r2SCAN-D4/SMD//B3LYP-D4 with no outer waters gives the reaction [Hf(OH)<sub>4</sub>(H<sub>2</sub>O)<sub>2</sub>] + C<sub>2</sub>H<sub>6</sub>O<sub>2</sub> ⇌ [Hf(C<sub>2</sub>H<sub>5</sub>O<sub>2</sub>)(OH)<sub>3</sub>(H<sub>2</sub>O)] + 2 H<sub>2</sub>O in aqueous solution (ligand, in any protonation state: ethylene glycol) (remark: not checked against measurements, and ωB97M-V/SMD's mean absolute error on binding constants is 8.1 log units) a log K value for the reaction at 25 °C of 1.1. ωB97M-V/SMD//B3LYP-D4 with no outer waters gives the solution equilibrium [TiOF<sub>4</sub>]^2- + HF <=> [TiF<sub>5</sub>(OH)]^2- with water as the solvent (remark: not checked against measurements, and ωB97M-V/SMD's mean absolute error on binding constants is 8.1 log units) a log K value for the reaction at 25 °C of 9.1 and a standard reaction Gibbs energy at 25 °C of -51.7 kJ mol⁻¹. r2SCAN-D4/SMD//B3LYP-D4 with 12 explicit outer waters gives the reaction [VO<sub>2</sub>(OH)<sub>2</sub>]⁻ + H<sub>2</sub>O<sub>2</sub> ⇌ [VO(O<sub>2</sub>)(OH)<sub>2</sub>]⁻ + H<sub>2</sub>O in aqueous solution (ligand, in any protonation state: peroxide) (remark: not checked against measurements, and ωB97M-V/SMD's mean absolute error on binding constants is 1.8 log units) a log K value for the reaction at 25 °C of 5.2. r2SCAN-D4/SMD//B3LYP-D4 with 12 explicit outer waters gives the reaction [Hf(OH)<sub>4</sub>(H<sub>2</sub>O)<sub>2</sub>] + C<sub>2</sub>H<sub>5</sub>NO<sub>2</sub> ⇌ [Hf(C<sub>2</sub>H<sub>5</sub>NO<sub>2</sub>)(OH)<sub>4</sub>(H<sub>2</sub>O)] + H<sub>2</sub>O in aqueous solution (ligand, in any protonation state: glycinate) (remark: not checked against measurements, and ωB97M-V/SMD's mean absolute error on binding constants is 1.8 log units) a log K value for the reaction at 25 °C of 1.2. DLPNO-CCSD(T)/CBS//B3LYP-D4 plus ωB97M-V/SMD solvation with no outer waters gives the reaction [Hf(OH)<sub>4</sub>(H<sub>2</sub>O)<sub>2</sub>] + NH<sub>2</sub>OH ⇌ [Hf(NH<sub>2</sub>O)(OH)<sub>3</sub>(H<sub>2</sub>O)<sub>2</sub>] + H<sub>2</sub>O in aqueous solution (ligand, in any protonation state: hydroxylamine) (remark: not checked against measurements, and ωB97M-V/SMD's mean absolute error on binding constants is 8.1 log units) a log K value for the reaction at 25 °C of 3.1. ωB97M-V/SMD//B3LYP-D4 with 12 explicit outer waters gives the reaction [TaO(OH)<sub>3</sub>(H<sub>2</sub>O)<sub>2</sub>] + CH<sub>3</sub>O<sub>3</sub>S⁻ + H⁺ ⇌ [Ta(CH<sub>3</sub>O<sub>3</sub>S)(OH)<sub>4</sub>(H<sub>2</sub>O)] + H<sub>2</sub>O in aqueous solution (ligand, in any protonation state: methanesulfonate) (remark: not checked against measurements, and ωB97M-V/SMD's mean absolute error on binding constants is 1.8 log units) a log K value for the reaction at 25 °C of 3.9 and a standard reaction Gibbs energy at 25 °C of -22.3 kJ mol⁻¹. DLPNO-CCSD(T)/CBS//B3LYP-D4 plus ωB97M-V/SMD solvation with no outer waters gives the aqueous equilibrium [Ge(HO2)(OH)4]⁻ + H2O2 ⇌ [Ge(HO2)2(OH)3]⁻ + H2O (ligand, in any protonation state: peroxide) (remark: not checked against measurements, and ωB97M-V/SMD's mean absolute error on binding constants is 8.1 log units) a log K value for the reaction at 25 °C of 0.4. ωB97M-V/SMD//B3LYP-D4 with no outer waters predicts that [Ge(HO<sub>2</sub>)(OH)<sub>5</sub>]²⁻(aq) + H<sub>2</sub>O<sub>2</sub>(aq) ⇌ [Ge(HO<sub>2</sub>)<sub>2</sub>(OH)<sub>4</sub>]²⁻(aq) + H<sub>2</sub>O (ligand, in any protonation state: peroxide) (remark: not checked against measurements, and ωB97M-V/SMD's mean absolute error on binding constants is 8.1 log units) has a log K value for the reaction at 25 °C of 3.2 and a standard reaction Gibbs energy at 25 °C of -18.2 kJ mol⁻¹.